HSE06@PBE predicts that tetragonal MgCdSn2P4 (magnesium cadmium tin phosphide) (I-4, No. 82) (ε_biax = +3% in the (001) plane) has a calculated band gap of 1.4 eV.

HSE06 gives trigonal S (P3121, No. 152) a calculated band gap of 3.6 eV. Measurements on S (Fddd) find a band gap of 2.5 eV.